{"formula": "SnGe2SeTe2(11-20) surface", "sg": "P3m1", "case": "8.3 Å film", "xc": "DFT (PBE)", "remark": "doubtful: it includes the strain energy of another functional's geometry", "surface formation energy [J/m^2]": 0.2}